First-principles data

Crystal	Space group	Theory	Remark	avg. NN distance at the Sb site (4 neighbors) [Å]
SbGaAlN₃	Cc	DFT-PBEsol	-	2.395
In8N7Sb	Cm	DFT-PBE	doubtful: the k-mesh, or the interpolation on it, may be too coarse	2.708
Al6N5Sb	Cm	DFT-r2SCAN	-	2.799
In2Al2GaSb5	C2	DFT-PBEsol	-	2.721